Simulation summary

Within DFT-r2SCAN, manganese-site vanadium in Ni5PtFeMn (Pmmm) (substitution level 1/4) is found to have a lattice parameter along the a axis of 3.590 angstrom, a b of 5.103 angstrom, a length of lattice vector c of 5.120 angstrom, a mean dopant–neighbour distance over the 12 closest atoms of 2.538 angstrom and a volumetric strain based on volume per atom of -0.113 %.
C substituting for As (site 3 of 3) in Ga2AlAs3 (Cc) (1 in 24) was studied in DFT-r2SCAN, where its lattice parameter along the a axis equals 11.84 angstrom, its b equals 6.884 angstrom, its length of lattice vector c equals 7.642 angstrom, its mean dopant–neighbour distance over the 4 closest atoms equals 2.030 angstrom and its volumetric strain based on volume per atom equals -2.565 %.
Within DFT-r2SCAN, In substituting for Cd in Ba2CdSe3 (Pnma) (1 in 8) is found to have a lattice parameter along the a axis of 9.280 angstrom, a b of 4.581 angstrom, a length of lattice vector c of 18.02 angstrom, a mean dopant–neighbour distance over the 4 closest atoms of 2.691 angstrom and a volumetric strain based on volume per atom of 0.645 %.
Iodine-site selenium (next to 3 K, 2 Na and 1 Tl) in TlNaK2I4 (P2/m) (substitution level 1/16) was studied in DFT-HSE06, where its lattice parameter along the a axis equals 8.524 angstrom, its b equals 4.903 angstrom, its length of lattice vector c equals 8.518 angstrom, its mean dopant–neighbour distance over the 6 closest atoms equals 3.258 angstrom and its volumetric strain based on volume per atom equals -1.878 %.
Within DFT-r2SCAN, tin-site cadmium (site 2 of 3) in Sn4IrRh3Ba2 (P-4m2) (substitution level 1/16) is found to have a lattice parameter along the a axis of 4.598 angstrom, a length of lattice vector c of 11.02 angstrom, a mean dopant–neighbour distance over the 4 closest atoms of 2.764 angstrom and a volumetric strain based on volume per atom of -0.120 %.
Within DFT-r2SCAN, PbSiO3 (Pm-3m) is found to have a lattice parameter along the a axis of 3.712 angstrom, a mass per unit volume of 9.196 g/cc, a mean nearest-neighbour distance of 2.010 angstrom and an average distance between Si and its 6 nearest neighbours of 1.856 angstrom. Experiment gives PbSiO3 (phase not stated) a density of 6.49 g/cm³ (298 K).
Au4Cu2Pd (P4/mmm) was studied in DFT-r2SCAN, where its lattice parameter along the a axis equals 3.988 angstrom, its length of lattice vector c equals 7.222 angstrom, its mass per unit volume equals 14.77 g/cc, its mean nearest-neighbour distance equals 2.650 angstrom, its average distance between Au and its 8 nearest neighbours equals 2.748 angstrom and its average distance between Cu and its 8 nearest neighbours equals 2.692 angstrom.
arsenopyrite-type IrN2 was studied in DFT-r2SCAN, where its lattice parameter along the a axis equals 4.837 angstrom, its b equals 4.899 angstrom and its length of lattice vector c equals 4.877 angstrom.
Within DFT-HSE06, silicon-site copper in Mg2SiO4 (Cmc2_1) (substitution level 1/6) is found to have a lattice parameter along the a axis of 2.780 angstrom, a b of 9.410 angstrom, a length of lattice vector c of 9.362 angstrom, a mean dopant–neighbour distance over the 6 closest atoms of 1.918 angstrom and a volumetric strain based on volume per atom of 1.209 %.
Se substituting for Te (6-fold site) in a sheet of GdTe3 (1 in 24) was studied in DFT-PBEsol, where its lattice parameter along the a axis equals 4.272 angstrom, its z_max − z_min of the atomic positions equals 9.095 angstrom, its mean dopant–neighbour distance over the 6 closest atoms equals 3.008 angstrom and its relative change in area per atom equals -0.941 %.
A (110) surface slab of InSb (slab thickness of about 8 Å) was studied in DFT-PBEsol, where its lattice parameter along the a axis equals 4.634 angstrom, its b equals 11.26 angstrom, its mean nearest-neighbour distance equals 2.812 angstrom and its z_max − z_min of the atomic positions equals 7.337 angstrom.
Copper-site silver in NbCuO3 (P-1) (substitution level 1/6) was studied in DFT-r2SCAN, where its lattice parameter along the a axis equals 5.215 angstrom, its b equals 5.280 angstrom, its length of lattice vector c equals 5.550 angstrom and its volumetric strain based on volume per atom equals 4.392 %.
ScLa2Ge2 (P4/mbm) was studied in DFT-r2SCAN, where its lattice parameter along the a axis equals 7.562 angstrom, its length of lattice vector c equals 4.584 angstrom, its mass per unit volume equals 5.930 g/cc, its mean nearest-neighbour distance equals 2.921 angstrom and its shortest interatomic distance equals 2.679 angstrom.
Tellurium-site selenium (8-fold site) in Au2Y7Te2 (Imm2) (substitution level 1/6) was studied in DFT-r2SCAN, where its lattice parameter along the a axis equals 4.051 angstrom, its b equals 15.55 angstrom, its length of lattice vector c equals 9.747 angstrom, its mean dopant–neighbour distance over the 8 closest atoms equals 3.124 angstrom and its volumetric strain based on volume per atom equals -1.053 %.
Within DFT-r2SCAN, nickel-site copper in SnNiO3 (R3c) (substitution level 1/8) is found to have a lattice parameter along the a axis of 5.219 angstrom, a length of lattice vector c of 14.01 angstrom, a mean dopant–neighbour distance over the 6 closest atoms of 2.115 angstrom and a volumetric strain based on volume per atom of 0.169 %.
Within DFT-r2SCAN, fluorine-site oxygen in a sheet of TiF (substitution level 1/18) is found to have a lattice parameter along the a axis of 2.957 angstrom, a z_max − z_min of the atomic positions of 4.582 angstrom, a mean dopant–neighbour distance over the 3 closest atoms of 1.936 angstrom and a relative change in area per atom of 0.321 %.
Within DFT-r2SCAN, carbon-site phosphorus in Ti2C (I4_1/amd) (substitution level 1/8) is found to have a lattice parameter along the a axis of 6.151 angstrom, a length of lattice vector c of 8.797 angstrom, a mean dopant–neighbour distance over the 6 closest atoms of 2.322 angstrom and a volumetric strain based on volume per atom of 3.899 %.
Within DFT-r2SCAN, nickel-site tantalum (site 1 of 2) in alpha-MoNiO4 (substitution level 1/4) is found to have a lattice parameter along the a axis of 9.629 angstrom, a b of 8.707 angstrom, a length of lattice vector c of 7.825 angstrom, a mean dopant–neighbour distance over the 6 closest atoms of 2.004 angstrom and a volumetric strain based on volume per atom of 2.413 %.
LaBiO4 (P21/c) was studied in DFT-r2SCAN, where its lattice parameter along the a axis equals 7.946 angstrom, its b equals 5.706 angstrom, its length of lattice vector c equals 8.002 angstrom and its β (conventional cell) equals 99.05 degrees.
Within DFT-r2SCAN, Ti4Mg2CN (P-3m1) is found to have a lattice parameter along the a axis of 3.074 angstrom and a length of lattice vector c of 14.70 angstrom.
TaNb4VN6 (R3) was studied in DFT-r2SCAN, where its lattice parameter along the a axis equals 5.089 angstrom and its length of lattice vector c equals 16.57 angstrom.
Co substituting for Au in β-Ti3Au (Pm-3n) (25% Co) was studied in DFT-r2SCAN, where its lattice parameter along the a axis equals 5.039 angstrom, its mean dopant–neighbour distance over the 12 closest atoms equals 2.754 angstrom and its volumetric strain based on volume per atom equals -2.666 %.
Within DFT-r2SCAN, hafnium-site yttrium (6-fold site) in Ni4Hf3Si4 (Immm) (substitution level 1/9) is found to have a lattice parameter along the a axis of 3.835 angstrom, a b of 6.382 angstrom, a length of lattice vector c of 12.62 angstrom, a mean dopant–neighbour distance over the 6 closest atoms of 2.778 angstrom and a volumetric strain based on volume per atom of 1.431 %.
Within DFT-r2SCAN, palladium-site indium in PdSe2 (Pa-3) (substitution level 1/8) is found to have a lattice parameter along the a axis of 6.304 angstrom, a mean dopant–neighbour distance over the 6 closest atoms of 2.802 angstrom and a volumetric strain based on volume per atom of 3.311 %.